compound & case & theory & remark & NQCC C_Q for ¹⁷O [MHz] \\
\hline
amorphous InGaZnO4 of low density (5.24 g/cm³) & O atom (bonded to 2 In and 1 Ga at 1.84 to 2.12 Å), defect-free, quenched sample 1 & HSE06 on r2SCAN geometries & such values missed their lab check; a learned potential made the glass & 4.73 \\